Calculated properties

formula & space group & theory & formation energy [eV/atom] & experimental value \\
\hline
hexagonal SrNi & P6₃/mmc & r2SCAN+rVV10 & -0.01 & - \\
Zr2ZnGa5 & I-4m2 & r2SCAN & -0.51 & - \\
orthorhombic thallium metavanadate (TlVO₃) & Pma2 & r2SCAN & -2.08 & - \\
tetragonal Hg₂ZnGeTe₄ & I-42m & r2SCAN+rVV10 & -0.11 & - \\
MgZnTe2 & R3m & r2SCAN+rVV10 & -0.76 & - \\
B-niobium pentoxide & C2/c & r2SCAN & -2.89 & Nb2O5 (phase not stated): formation enthalpy -455.2 kcal/mol, or -2.82 eV/atom (298 K, combustion calorimetry) \\
monoclinic K₂VSbSe₂S₃ & Pm & r2SCAN+rVV10 & -0.99 & - \\
Co8Ru8InAl15 & P4/nmm & r2SCAN & -0.59 & - \\
orthorhombic LaRu₂Si & Cmcm & r2SCAN+rVV10 & -0.62 & - \\
orthorhombic BaPtSe₃ & Pnma & r2SCAN & -1.16 & - \\
Sm2ReBC & Pnma & r2SCAN & -0.35 & - \\
Cr2GeSb4O13 & P-1 & r2SCAN+U & -1.82 & - \\
BaIn2Te2Se2 & Pnma & r2SCAN+rVV10 & -0.99 & - \\
monoclinic RbInAs & P2₁/c & r2SCAN+rVV10 & -0.48 & - \\
TaMnCo2Sb2 & I-42d & r2SCAN & -0.27 & - \\
tetragonal CaTiN₂ & I-42d & r2SCAN & -1.56 & - \\